DFT results

r2SCAN meta-GGA gives AlBiCa2O6 in No. 14 a b-axis electron effective mass of 0.62 m₀, an electron effective mass along a direction 8° from the reciprocal axis c* of 0.77 m₀ and an electron m* at 8° relative to the a axis of 0.93 m₀.
r2SCAN meta-GGA gives NbBa3KO6 in No. 167 a me* in the ab plane of 1.8 m₀ and an electron effective mass along c of 1.1 m₀.
r2SCAN+rVV10 predicts that Ag2SiTeS4 in No. 1 has an electron effective mass at 18° from the normal to the ac plane of 0.41 m₀, an effective electron mass at 16° to the [10−1] direction of 1.3 m₀ and an effective electron mass at 14° to the [1−11] direction of 2.6 m₀.
r2SCAN+rVV10 predicts that Ga2GeBr6Cl2 in No. 147 has a me* in the ab plane of 0.44 m₀ and an electron effective mass along c of 1.0 m₀.